Computed values

Formula	Symmetry	System	Method	Surface energy [J/m^2]
VNi12CuZn2	#123	(201)-oriented surface	r²SCAN	2.3
Hf2W3Al	#166	(10-17)-oriented surface	r²SCAN	2.6